We ran r²SCAN on CaLaGa3O7 in Cmm2 and found that its ρ_calc is 4.99 g/cm^3, its E_compound − E_competing phases is 2 meV/atom and its cohesive energy is 5.54 eV atom⁻¹.